DFT results

With r²SCAN, we obtain for YPdMn (space group Pmma, no. 51) (remark: not the ground state; doubtful) a DOS within ~0.2 eV of E_F of 0.641 states/eV per atom, a G_VRH of 35.04 GPa, a Young's modulus (Voigt–Reuss–Hill average) of 95.01 GPa, a ν_H of 0.356, a longitudinal wave velocity of the polycrystalline aggregate of 4.630 km/s and a transverse acoustic velocity v_T in polycrystalline form of 2.191 km/s.
Calculations on Hf₂ZrCo₃ (space group P4/mmm, no. 123) with MACE-MPA-0 (machine-learned potential) yield a heat of formation of -0.35 eV per atom.
Calculations on FeCo₂Pt₅ (space group Amm2, no. 38) with r²SCAN yield a net spin moment of 1.18 μ_B/atom.
Calculations on C₁₄H₃₀Cl₂N₄O₈ (space group P1, no. 1) (at 2 GPa) with M05-2X yield a calculated E_g (direct) of 8.986 eV.
With PBEsol, we obtain for PrSCl (space group P4/nmm, no. 129) a net spin moment of 0.67 μ_B/atom.
Calculations on ZrTaRu₂ (space group P4/mmm, no. 123) (uniaxial strain ε = +1.2% along [100]) with HSE06 yield a volume of 16.5 Å³ per atom.
Calculations on Co₂₁Ga₂B₆ (space group Fm3̄m, no. 225) (at 8 GPa) with r²SCAN yield a net spin moment of 0.86 μ_B/atom.
With PBEsol, we obtain for Pd2Ni (space group Pnma) (spins ferromagnetic) a heat of formation of 0.03 eV per atom.